{"compound": "Cd1 S1 Se1 Zn1", "space_group": "P3m1", "system": "at 2 gigapascals", "method": "DFT (LDA)", "lowest optical phonon at the zone centre (negative if imaginary) [cm⁻¹]": 27.11}
{"compound": "Bi1 Sb1 Se3", "space_group": "R3m", "system": "at 2 gigapascals", "method": "vdW-DF-cx", "volume [Å³/atom]": 25.8}
{"compound": "tungsten diselenide", "system": "freestanding sheet", "method": "HSE06@PBE", "theoretical band gap [eV]": 2.19}
{"compound": "As1 I6 Sb1", "system": "freestanding sheet", "method": "DFT-PBE", "ionization energy [eV]": 6.15}
{"compound": "indium monoselenide", "space_group": "P63mc", "method": "DFT-PBE", "energy of formation [eV/atom]": -0.36, "expt.": "InSe (phase not stated): formation enthalpy -28 kcal/mol, or -0.607 eV/atom (298 K)"}
{"compound": "Pd3Fe", "space_group": "Pm-3m", "system": "on the lattice of Co3Fe", "method": "DFT-PBE", "elastic constant C12 [GPa]": 523.0, "elastic constant C44 [GPa]": 262.5, "largest spin moment on one atom [μB]": 2.871, "Poisson's ratio (Hill average)": 0.368, "longitudinal speed of sound in a polycrystal [km/s]": 7.602, "transverse speed of sound in a polycrystal [km/s]": 3.470, "expt.": "unstrained Pd3Fe (Cu3Au type, Pm-3m): ordered moment 2.73 μB (for Fe, 300 K, neutron diffraction and magnetization)"}
{"compound": "Cl2 K1 Na1", "space_group": "P4/mmm", "method": "WC", "volume [Å³/atom]": 26.8}
{"compound": "potassium sulphide", "space_group": "Pnma", "method": "vdW-DF-C09", "theoretical band gap [eV]": 2.39}